According to LAK on r2SCAN geometries, a Ga atom (bonded to 4 O; 3.55 Å from the defect) at an O vacancy with one H 4.4 Å away (charge -1; as H on metal; the missing O was bonded to 3 In; the metals nearest to the vacant site are In at 1.5 Å, In at 2.2 Å, Ga at 2.5 Å, In at 2.7 Å and In at 3.5 Å) in In-Ga-Zn oxide (amorphous, 3:1:2 metal atomic ratio) (remark: such values missed their lab check; a learned potential made the glass; it may ionize in a larger cell; metals trap two of the electrons, and in HSE06 such forms are almost never as stable as charge +1; includes a lasting rearrangement of the glass) has a quadrupole coupling C_Q of ⁷¹Ga of -10.8 MHz. According to r2SCAN on r2SCAN+rVV10 geometries, a Ta atom (bonded to 5 Cl, and to 2 N of the surface) of intact adsorbed TaCl5 on pristine GaN(10-10) (coverage 1.01 × 10¹⁴ cm⁻²) (remark: partly dissociated, with a bond stretched by over 18%; less sure, as electrons probably drifted into a level that the hole pulls down) has a Bader charge of Ta (with the core hole, counting its charge) of 2.13 e and an adsorbate's gain of Bader electrons with the core hole (which overstates the charge transfer) of 0.72. According to HSE06 on r2SCAN geometries, an O atom (bonded to 4 Zn; 3.08 Å from the defect) at an O vacancy holding two H (charge +2; as one H on metal and a hydroxyl; the missing O was bonded to 1 In and 2 Zn; nearest metals Zn at 1.9 Å, Zn at 2.0 Å, In at 2.2 Å, Zn at 2.7 Å and Zn at 3.1 Å) in In-Ga-Zn oxide (amorphous, 5:1:6 metal atomic ratio) (remark: such values missed their lab check; a learned potential made the glass) has a quadrupole coupling C_Q of ¹⁷O of -2.11 MHz. At the HISS level, the H–Ta complex (H_{i}–Ta_{Hf}) in ordered Hf0.5Zr0.5O2 [No. 7] (total magnetic moment 1 μB for q = -1 and 0 μB for q = -2, metastable configuration at q = -2) (remark: a lower electronic state was found; such values missed their lab check) shows a relaxation energy (charge -1, from the geometry of charge -2) of 1.36 eV, a Huang Rhys factor (charge -1, from the geometry of charge -2) of 65, an effective phonon energy (charge -1, along the -1/-2 configuration coordinate) of 17 meV, a relaxation energy (charge -2, from the geometry of charge -1) of 1.23 eV, a Huang Rhys factor (charge -2, from the geometry of charge -1) of 47 and an effective phonon energy (charge -2, along the -1/-2 configuration coordinate) of 22 meV. According to r2SCAN+rVV10, perovskite-phase CaTiO3 with Sr occupying 1 of the Ca sites and Hf occupying 1 of the Ti sites in 8 formula units (one special quasirandom structure, stress-free, space group P1) (remark: not checked against measurements) has an effective coordination number of Sr of 8.7, a largest displacement of Sr from its ideal site of 0.10 Å, a mean bond length of Ti of 1.953 Å, a shortest bond of Ti of 1.880 Å, an effective coordination number of Ti of 5.9 and a largest displacement of Ti from its ideal site of 0.10 Å. At the PBE0-D3(BJ)//ωB97X-D3(BJ) level, the gas-phase dissociative electron attachment e⁻ + Ti(NMe2)3(SMe) → Ti(NMe2)2(SMe) + NMe2⁻ (remark: not checked against measurements) shows a thermochemical threshold energy at 0 K of 2.88 eV. At the DD-PBE0 level, one F atom replacing one O atom in amorphous Ga-Zn oxide (Ga:Zn atomic ratio 1:1) (O site originally coordinated by Ga (1.80 Å) and two Zn (1.85 and 1.96 Å)) (remark: a learned potential made the glass; not checked against measurements; one site in one model; includes a lasting rearrangement of the glass) shows a Fermi level, counted upwards from the conduction band minimum, at which the ion takes two electrons and parts into a neutral O vacancy and a distant ion (charge +1) of -0.79 eV. At the DFT-r2SCAN level, an O atom (bonded to 3 In; 3.10 Å from the defect) at an O vacancy with one H 2.8 Å away (charge -1; as H on metal; the missing O was bonded to 4 In; the metals nearest to the vacant site are In at 1.7 Å, In at 2.0 Å, In at 2.2 Å, In at 2.4 Å and Ga at 3.4 Å) in amorphous In-Ga-Zn oxide (In:Ga:Zn = 3:2:1) (remark: not checked against measurements; a learned potential made the glass; it may ionize in a larger cell; metals trap two of the electrons, and in HSE06 such forms are almost never as stable as charge +1; without the cell's charged background, about 0.2 eV higher per unit of positive charge; with the core hole its sign may differ) shows an initial-state O 1s binding-energy shift (relative to its element's mean in the defect-free film) of -0.54 eV and an initial-state O 1s binding-energy shift (relative to the same atom without the defect) of -0.13 eV. According to RPBE//rev-vdW-DF2, cyclo[CH2CHCHCHCHCH] ligand loss from Ru(cyclo[CH2CHCHCHCHCH])(C6H6)* to give Ru(C6H6)* and cyclo[CH2CHCHCHCHCH]* on Al/Ru-terminated RuAl(110) (remark: this method puts whole depositions too far uphill; an adsorbate's ring lies on the surface, and has nearly left its metal) has a reaction energy (each species adsorbed separately) of -1.55 eV. According to r2SCAN+rVV10//rev-vdW-DF2, the sublimation Zn4(C5H9O2)4(Et)4(s) → Zn4(C5H9O2)4(Et)4(g) (C5H9O2 has SMILES [O-]CC1CCCO1) (molecular solid crystallizing in I41/a, primitive cell containing 2 formula units) (remark: the same calculation in rev-vdW-DF2 missed its lab check on differences between like compounds) has a static sublimation energy (no vibrations) of 194.9 kJ/mol and a sublimation enthalpy at 298 K of 193.6 kJ/mol. At the HSE06 (partly with r2SCAN force constants) + T-matrix and Boltzmann transport level, Ir on Si's site in beta-Si3N4 [P63/m] (charge +1, no free-carrier scattering, 1e20 defects/cm³) (remark: the same calculation in r2SCAN missed its lab check on dopants that give free carriers; the defect's scattering is probably a little low; this method makes the pure crystal's conductivity far too high) shows a lattice thermal conductivity at 300 K (perpendicular to c) of 40.0 W/(m K) and a lattice thermal conductivity at 300 K (along c) of 76.7 W/(m K). At the r2SCAN with half a core hole level, an O atom (neighbours Zn at 1.92 Å (which has 4 O), Ga at 1.99 Å (5 O), Ga at 2.09 Å (6 O), In at 2.18 Å (6 O)) in amorphous In-Ga-Zn oxide (In:Ga:Zn = 1:2:1) (defect-free, quenched sample 8, 1 eV broadening, energy scale calibrated to ZnO's measured peak) (remark: such values missed their lab check; a learned potential made the glass) shows an onset of the O K-edge absorption (where the cross-section reaches 0.25 Mb) of 532.26 eV, a centroid of the O K-edge absorption (over 528 to 548 eV) of 539.14 eV, a peak energy of the O K-edge absorption (1st of 2 peaks) of 534.0 eV and a peak energy of the O K-edge absorption (2nd of 2 peaks) of 541.2 eV.